Simulation summary

SnBi₄SiO₁₀ [Cm, no. 8]
functional: SOGGA
remark: doubtful: it includes the strain energy of another functional's geometry
Bi₂SnO₅–Bi₂SiO₅ mixing energy (Cmc21 endmembers as reference): 8.471 meV per atom